Within PBE, the titanium molybdenum iridium silicide Ti2MoIrSi4 (Pm) (-3% biaxial strain in the (001) plane) is found to have a length of lattice vector a of 4.695 angstrom, a b-axis lattice constant of 3.739 angstrom, a cell length c of 6.471 angstrom, a D_calc of 7.255 g/cc, an average nearest-neighbor distance of 2.428 angstrom and a shortest center-to-vertex distance in the Mo coordination polyhedron of 2.434 angstrom.